{"compound": "ZnSiAsP", "space_group": "Cc", "system": "(010) surface, ending in ZnAs over SiP, from the bulk band edges", "method": "HSE06", "electron affinity [eV]": 3.81}
{"compound": "ZnS", "system": "Hf migration by the interstitial mechanism, zinc-blende, charge +2", "method": "r2SCAN", "remark": "this method missed its lab check", "migration barrier (in all three dimensions) [eV]": 0.76}
{"compound": "Bi1.5Ir0.5Te3", "space_group": "R-3m", "system": "random alloy", "method": "r²SCAN+rVV10", "mixing energy [meV/atom]": 24.4, "interaction parameter [eV per shared site]": 0.325, "net spin moment [μB/atom]": 0.00, "density [g/cm³]": 8.14, "volume above Vegard's law [%]": 2.0}
{"compound": "S2 Si1", "space_group": "#14", "system": "vacant silicon site (Va_Si), in the growth that favours it most", "method": "r²SCAN+rVV10 with HSE06 band edges", "remark": "further charges may be stable", "formation energy with Fermi level at valence band top (charge +2) [eV]": 0.43, "formation energy with Fermi level at valence band top (charge +1) [eV]": 1.28, "formation energy with Fermi level at valence band top (charge 0) [eV]": 2.03, "formation energy with Fermi level at valence band top (charge -1) [eV]": 4.66, "formation energy with Fermi level at valence band top (charge -2) [eV]": 7.16, "formation energy with Fermi level at valence band top (charge -3) [eV]": 11.76}
{"compound": "Pd2 Pu1 Si2", "space_group": "#139", "system": "(101) face, terminated by half a plane of Pu, with Pd beneath", "method": "r2SCAN", "tensile surface stress averaged over directions [N/m]": 0.5}
{"compound": "L12 CrPt3", "space_group": "#221", "system": "dilute solid solution of hafnium", "method": "r2SCAN", "remark": "it replaces Cr", "heat of solution at saturation [eV]": 0.16, "change of volume [Å³ per solute atom]": 6.1}
{"compound": "Bi1 O3 Sc1", "space_group": "#161", "system": "zirconium substitutional on scandium (Zr_Sc)", "method": "r²SCAN with HSE06 band edges", "remark": "further charges may be stable", "transition level above valence band (+1/-1) [eV]": 3.59, "transition level below conduction band (+1/-1) [eV]": 0.70}
{"compound": "Fe4 Pt5 W1", "space_group": "#123", "system": "neutral vacant tungsten site (Va_W), W-rich", "method": "r2SCAN", "formation energy [eV]": 1.13}
{"compound": "C6H8Cl2CuN2", "space_group": "#12", "system": "(001) face, terminated by 2 H, with 2 H beneath, from the bulk band edges", "method": "r²SCAN+rVV10", "electron affinity [eV]": 3.78}
{"compound": "N7 O1 Ti8", "space_group": "#225", "system": "(311) face, terminated by Ti (out of 3 Ti), with Ti beneath", "method": "r2SCAN", "work function [eV]": 3.02}
{"compound": "Bi1 Sc1 Te3", "space_group": "#160", "system": "tellurium-on-bismuth antisite defect (Te_Bi), in the growth that favours it most", "method": "r²SCAN+rVV10 with HSE06 band edges", "remark": "further charges may be stable", "formation energy with Fermi level at valence band top (charge +1) [eV]": 0.45, "formation energy with Fermi level at valence band top (charge 0) [eV]": 0.83, "formation energy with Fermi level at valence band top (charge -1) [eV]": 1.40, "formation energy with Fermi level at valence band top (charge -2) [eV]": 2.05, "formation energy with Fermi level at valence band top (charge -3) [eV]": 2.61}
{"compound": "K1 Na1 O5 Sm1 Ta1", "space_group": "#129", "system": "erbium substitutional on sodium (Er_Na), in the growth that favours it most", "method": "r²SCAN with HSE06 band edges", "remark": "further charges may be stable", "formation energy with Fermi level at valence band top (charge +2) [eV]": -6.61, "formation energy with Fermi level at valence band top (charge +1) [eV]": -2.47, "formation energy with Fermi level at valence band top (charge 0) [eV]": 2.00}